First-principles data

Task: estimate the r2SCAN+rVV10 result for the La-Ni-Pt-Al compound LaNi3PtAl6 in Amm2, no. 38 (lattice fixed to that of LaNi3PtGa6).
Answer: D(E) averaged from about 0.4 eV below to about 0.4 eV above E_F 0.406 states/eV per atom

Q: What does optPBE-vdW give for the cobalt nickel germanide CoNi3Ge2 in P3m1, no. 156?
A: The D(E) averaged from about 0.4 eV below to about 0.4 eV above E_F is 0.686 states/eV per atom.

Task: estimate the r2SCAN meta-GGA result for MnNi5Cu6 in Immm.
Answer: D(E) averaged from about 0.4 eV below to about 0.4 eV above E_F 0.848 states/eV per atom, spin polarisation near the Fermi level -44.71 % and highest spin moment of any atom 3.855 μB

Task: estimate the rMS-RPBEl result for the scandium cobalt carbide ScCo2C in P6_222, no. 180 (uniaxial strain ∥ [1-100]: +2.4%).
Answer: D(E) averaged from about 0.4 eV below to about 0.4 eV above E_F 0.838 states/eV per atom